Computed values

r2SCAN with HSE06 band edges run on o-hafnium oxide (Pca2_1), C_Hf center, optimal growth conditions for doping, C at -1.89 eV and Hf at -9.15 eV on a chemical-potential scale where the pure elements are 0 (remark: not checked against measurements) finished: formation energy with Fermi level at valence band top (charge -3) = 15.19 eV, formation energy with Fermi level in mid gap = 2.27 eV
r2SCAN with HSE06 band edges run on HfSiO4 (I41/amd), Ru on Hf's site, in the growth that favours it most, with chemical potentials relative to the elements of -1.39 eV for Ru and -9.45 eV for Hf (remark: not checked against measurements) finished: formation energy with Fermi level at valence band top (charge +2) = 0.64 eV, formation energy with Fermi level at valence band top (charge +1) = 1.35 eV, formation energy with Fermi level at valence band top (charge 0) = 3.09 eV, formation energy with Fermi level at valence band top (charge -1) = 6.04 eV, formation energy with Fermi level at valence band top (charge -2) = 10.95 eV, formation energy with Fermi level at valence band top (charge -3) = 17.49 eV
r2SCAN with HSE06 band edges run on monoclinic InAl7N8 (Cm), Ta_In center, chemically ordered alloy, μ − μ_element = -3.05 eV for Ta and 0 eV for In (remark: not checked against measurements) finished: formation energy with Fermi level at valence band top (charge +2) = -3.55 eV, formation energy with Fermi level at valence band top (charge +1) = -0.08 eV, formation energy with Fermi level at valence band top (charge 0) = 4.11 eV, formation energy with Fermi level at valence band top (charge -1) = 8.73 eV, formation energy with Fermi level at valence band top (charge -2) = 14.04 eV, formation energy with Fermi level in mid gap = 0.98 eV
r2SCAN with HSE06 band edges run on 3C-silicon carbide, Ag_Si center, optimal growth conditions for doping, Ag at 0 eV and Si at -0.59 eV on a chemical-potential scale where the pure elements are 0 (remark: not converged with the cell's size; not checked against measurements) finished: formation energy with Fermi level at valence band top (charge 0) = 6.15 eV, formation energy with Fermi level at valence band top (charge -1) = 7.92 eV, formation energy with Fermi level at valence band top (charge -2) = 10.21 eV, formation energy with Fermi level in mid gap = 6.15 eV
r2SCAN with HSE06 band edges run on zinc-blende ZnSe, Hf_Zn center, optimal growth conditions for doping, Hf at -1.25 eV and Zn at 0 eV on a chemical-potential scale where the pure elements are 0 (remark: not checked against measurements) finished: formation energy with Fermi level at valence band top (charge +2) = -1.11 eV, formation energy with Fermi level in mid gap = 1.31 eV
r2SCAN with HSE06 band edges run on Si2CN4 (Aea2), interstitial Na, with chemical potentials relative to the elements of -1.44 eV for Na (remark: a lower state may be missing; the host itself is unstable; the chemical potentials are unsure; not checked against measurements) finished: formation energy with Fermi level at valence band top (charge +1) = -2.19 eV, formation energy with Fermi level in mid gap = 0.69 eV
r2SCAN with HSE06 band edges run on rhombohedral indium gallium zinc oxide (R3m), Si_In center, optimal growth conditions for doping, Si at -3.15 eV and In at -0.02 eV on a chemical-potential scale where the pure elements are 0 (remark: not checked against measurements) finished: formation energy with Fermi level at valence band top (charge +1) = -0.86 eV, formation energy with Fermi level in mid gap = 0.65 eV
r2SCAN with HSE06 band edges run on rhombohedral PZT 50/50 (R3m), P_Pb center, Wyckoff 3a site with 9 O neighbours, mean distance 2.77 Å, under the most favourable growth conditions, Δμ_P = -3.52 eV and Δμ_Pb = 0 eV relative to the elemental phases (remark: not checked against measurements) finished: formation energy with Fermi level at valence band top (charge +1) = 1.18 eV, formation energy with Fermi level at valence band top (charge -1) = 8.30 eV
HSE run on rutile titanium dioxide, Ag_Ti center, chemical potentials referenced to the elemental phases (remark: a hybrid suits this metal reservoir poorly; not checked against measurements) finished: formation energy with Fermi level at valence band top (charge -3) = 16.05 eV
r2SCAN with HSE06 band edges run on sinoite (disilicon dinitride oxide), W_Si center, optimal growth conditions for doping, W at 0 eV and Si at -1.48 eV on a chemical-potential scale where the pure elements are 0 (remark: an unsure finite-size correction; not checked against measurements) finished: formation energy with Fermi level at valence band top (charge -3) = 19.23 eV, formation energy with Fermi level at valence band top (charge -4) = 26.70 eV
r2SCAN with HSE06 band edges run on beta-gallium oxide, Ni_Ga center, 4i site, CN = 6 (O), d_avg = 2.00 Å, optimal growth limit for incorporation, with μ_Ni − μ_Ni(elemental) = -1.6 eV and μ_Ga − μ_Ga(elemental) = -3.57 eV (remark: not checked against measurements) finished: formation energy with Fermi level at valence band top (charge +1) = -0.57 eV, formation energy with Fermi level at valence band top (charge 0) = 1.06 eV, formation energy with Fermi level at valence band top (charge -1) = 3.33 eV, formation energy with Fermi level in mid gap = 1.06 eV
r2SCAN with HSE06 band edges run on HfZrO4 (P-1), Na on Zr's site, an ordered alloy, in the growth that favours it most, with chemical potentials relative to the elements of -2.29 eV for Na and -9.04 eV for Zr (remark: not checked against measurements) finished: formation energy with Fermi level at valence band top (charge -1) = 6.02 eV